Calculated properties

HSE gives a complex of substitutional carbon on the oxygen site and an interstitial lithium atom in α-quartz silica (space group P3₂21) (q = 0, S = 1/2, approximately C1 symmetry) a total spin population on the C atoms of 0.82 electrons, a total spin population on the Li atoms of 0.00 electrons, a total spin population on the O atoms of 0.13 electrons and a total spin population on the Si atoms of 0.05 electrons.

DD-PBE0 on HSE06 geometries predicts that a complex of substitutional scandium on the silicon site and a carbon interstitial in 4H-silicon carbide (space group P6₃mc) (polytype 4H, quasicubic (k) Si lattice site, defect charge -2, total spin 1/2, point group ≈ Cs) has a total spin population on the C atoms of 0.69 electrons, a total spin population on the Sc atoms of 0.13 electrons and a total spin population on the Si atoms of 0.18 electrons.

DD-PBE0 on HSE06 geometries predicts that a substitutional ruthenium atom in cubic carbon (space group Fd3̄m) (defect charge -1, electron spin 1/2, point symmetry close to C_3v) has a total spin population on the C atoms of 0.70 electrons and a total spin population on the Ru atoms of 0.30 electrons.

DD-PBE0 on HSE06 geometries predicts that C on O's site next to Mg on Ga's site in beta-Ga2O3 (space group C2/m) (charge +2, spin 1/2, on the O site with 3 Ga at a mean 1.91 Å and the Ga site with 6 O at a mean 2.00 Å, about C1 symmetry) has a total spin population on the C atoms of 0.66 electrons, a total spin population on the Ga atoms of 0.08 electrons, a total spin population on the Mg atoms of 0.01 electrons and a total spin population on the O atoms of 0.26 electrons.

DD-PBE0 on HSE06 geometries gives a complex of substitutional carbon on the oxygen site and substitutional silicon on the zirconium site in monoclinic zirconia (space group P2₁/c) (S = 1/2 center of charge -1 and roughly C1 symmetry, on the O site coordinated by 4 Zr at 2.21 Å on average) (remark: this charge is never the stable one) a total spin population on the C atoms of 0.71 electrons, a total spin population on the O atoms of 0.18 electrons, a total spin population on the Si atoms of 0.00 electrons and a total spin population on the Zr atoms of 0.11 electrons.

r2SCAN on HSE06 geometries predicts that C on Ge's site next to N on Ge's site in diamond-cubic Ge (space group Fd-3m) (at the measured lattice, charge -2, spin 1/2, about C1 symmetry) (remark: probably depends on the cell's size) has a total spin population on the C atoms of 0.00 electrons, a total spin population on the Ge atoms of 1.00 electrons and a total spin population on the N atoms of 0.00 electrons.